anatase titanium(IV) oxide (space group I4$_1$/amd, tetragonal), -1% axial strain in the [001] direction; LDA; lowest q = 0 optical phonon frequency ν$_{opt}$ (minus sign if imaginary) 156.3 cm⁻¹